Formula, Space group, Method, Remark, Formation energy [eV per atom]
Nb5MoC3N3, P3m1, r²SCAN, -, -0.8
ordered BaTe0.75S0.25, Pm-3m, GGA-PBEsol, -, -1.8
In6GaP2Sb5, R3m, PET-OMat-S (machine-learned potential), -, -0.1
ordered Cu3Sn0.5Ge0.5, P4/mmm, PET-OMat-S (machine-learned potential), -, 0.0
SrAuPb2Ge, I4mm, BEEF-vdW, -, -0.3
Ca4Mn4P4CN3, I4mm, HSE, doubtful: it includes the strain energy of another functional's geometry, -0.5
In2Al2NAs3, P-4m2, LAK, -, -0.3
GaSb2Se, C2/m, r²SCAN, -, -0.3
Na4CuCl5, R3m, GGA-PBEsol, -, -1.4
Y3ScAl4, Im-3m, HSE, doubtful: it includes the strain energy of another functional's geometry, -0.5
RuRhNiCu, Cmm2, BLYP, doubtful: it includes the strain energy of another functional's geometry, 0.3
Zr2N2Te, Immm, LDA, doubtful: it includes the strain energy of another functional's geometry, -1.6